Computed values

Within r2SCAN+rVV10, Ga/Nb co-substituted Pca2₁ HfO₂ (Ga on 12.5% of cation sites, Nb on 12.5% of cation sites) (zero stress, single Hf₂₄Ga₄Nb₄O₆₄ SQS, single domain, axis 1 ∥ long axis, axis 3 ∥ P (fluorite reference)) (remark: not checked against measurements) is found to have a piezoelectric stress coefficient e31 of -3.51 C/m2, a piezoelectric stress coefficient e32 of -2.17 C/m2, a piezoelectric stress coefficient e15 of -0.58 C/m2 and a piezoelectric stress coefficient e24 of 0.79 C/m2.
polar o-ZrO₂ with 18.8% of the cations replaced by Lu and 4.69% of the O sites left vacant as compensation (zero stress, single Zr₂₆Lu₆O₆₁ SQS, single domain, axis 1 ∥ long axis, axis 3 ∥ P (fluorite reference)) was studied in r2SCAN+rVV10 (remark: not checked against measurements; the polar phase is strongly distorted), where its piezoelectric stress coefficient e31 equals 0.47 C/m2, its piezoelectric stress coefficient e32 equals -0.75 C/m2, its piezoelectric stress coefficient e15 equals 0.20 C/m2 and its piezoelectric stress coefficient e24 equals 0.56 C/m2.